HSE06@PBE predicts that 2H-SnS2 (P-3m1) (-1.2% biaxial strain in the (0001) plane) has a calculated minimum direct band gap of 2.704 eV. Measurements on unstrained SnS2 (CdI2 type (C6), P-3m1) find a smallest direct gap of 2.88 eV (direct transition, optical absorption). MACE-MPA-0 (machine-learned potential) gives BiNaSe₂ (P4/mmm) a volume per atom of 26.5 Å3/atom. LAK gives B₄Ge (R3̄m) a ΔHf of 0.38 eV atom⁻¹. MACE-MPA-0 (machine-learned potential) predicts that N₂OSiTi (Cc) has a volume per atom of 14.4 Å3/atom. r2SCAN+rVV10 predicts that Ca₂Mn₂N (P4/mmm) (ε_biax = +1% in the (001) plane, all other strains zero) has an average DOS within approximately ±0.4 eV of the Fermi level of 0.646 states/eV per atom. DFT (PBEsol) predicts that AuAlS2 (R3m) has a density of 5.554 g/cc, a mean nearest-neighbour distance of 2.301 angstrom, a lattice constant a of 4.008 angstrom, a c-axis length of 18.57 angstrom and a mean bond length between the S site and its 4 nearest neighbours of 2.431 angstrom. mBJ predicts that Cd₂S₃SeZn₂ (P3m1) (uniaxially strained by +1.5% along [0001], zero transverse strain) has a calculated electronic band gap of 2.54 eV. DFT (PBE) gives In₂O₃ (P4̄m2) (remark: doubtful) an average DOS within approximately ±0.2 eV of the Fermi level of 0.127 states/eV per atom. DFT (PBEsol) predicts that Ni3AgAl4 (Cmmm) (-1.5% biaxial strain in the (001) plane) has a volume per atom of 12.6 Å3/atom. DFT (PBEsol) gives FeMgO₂ (R3̄m) ((0001) biaxial strain, ε = +0.8%) an out-of-plane strain normal to (0001) of -0.631 %. HSE06@PBE predicts that K2TaNbO6 (Pmm2) has a calculated minimum direct band gap of 3.974 eV. DFT (PBE) predicts that CoHfNiSi₂ (C2) has a volume per atom of 13.6 Å3/atom. PET-OMAD-S+D3(BJ) (machine-learned potential) gives Ba₂O₆TiZr (P4mm) (at 6 GPa) an enthalpy relative to the Pmm2 phase of -11.06 meV atom⁻¹. PET-OMAD-S (machine-learned potential) predicts that a free-standing 2D crystal of Bi₅S₉Sb (strained +3% along both in-plane axes) has a total energy per atom referenced to zero strain of 11.31 meV atom⁻¹ and an average in-plane stress σ2D (+ tensile, − compressive) of 2.106 N/m. DFT-LDA gives Li₂O₃Te (Cc) a me* of 0.91 mₑ. revPBE+D3(BJ) predicts that N₂SnZn (P3m1) has an elastic constant C44 of 39.29 GPa, a polycrystalline Poisson's ratio ν (Hill average) of 0.327, a longitudinal wave velocity of the polycrystalline aggregate of 5.499 km s⁻¹, a transverse acoustic velocity vT in polycrystalline form of 2.789 km s⁻¹ and a Debye characteristic temperature from elastic data of 387.6 K. MACE-MPA-0 (machine-learned potential) gives BiFe₂O₆Ti (R3) (+2.25% shear, axes [112̄0] and [0001]) (remark: not the ground state) a total energy per atom referenced to zero strain of 0.429 meV atom⁻¹ and a shearing stress of 0.516 GPa. MACE-MPA-0 (machine-learned potential) gives O₆ThZr₂ (C2/m) (remark: without LO-TO splitting) a highest Γ-point phonon frequency of 667 1/cm. rev-vdW-DF2 predicts that MoReTe₄ (P3̄m1) has a volume per atom of 25.5 Å3/atom. optB86b-vdW gives Cd4S2SeTe (P4mm) a volume per atom of 23.8 Å3/atom. SevenNet-l3i5+D3(BJ) (machine-learned potential) gives AlGaIn₆N₈ (Pm) a polycrystalline shear modulus in the Voigt-Reuss-Hill approximation of 56.09 GPa, a polycrystalline Young's modulus (Hill) of 148.5 GPa, a polycrystalline Poisson's ratio ν (Hill average) of 0.324, a theoretical Vickers hardness (Hv, empirical model) of 8.470 GPa, a longitudinal wave velocity of the polycrystalline aggregate of 5.798 km s⁻¹ and a transverse acoustic velocity vT in polycrystalline form of 2.959 km s⁻¹. PET-OMAD-S+D3(BJ) (machine-learned potential) gives Bi2Te3 (R-3m) (-1.5% biaxial strain in the (0001) plane) a total energy per atom referenced to zero strain of 2.144 meV atom⁻¹ and an average in-plane stress (tensile positive) of -0.769 GPa. HSE06 hybrid DFT predicts that MoSnN2 (R-3m) (at 7.5 GPa) has a calculated electronic band gap of 0.00 eV. r2SCAN meta-GGA predicts that WC-type MoN (P-6m2) has an average DOS within approximately ±0.2 eV of the Fermi level of 0.525 states/eV per atom and a Fermi velocity averaged over the Fermi surface of 6.483 10⁵ m/s.